Crystal  Space group  Functional  Energy relative to the Pca21 phase [meV atom⁻¹]
HfO2  P42/nmc  MACE-MPA-0+D3(BJ) (machine-learned potential)  21.99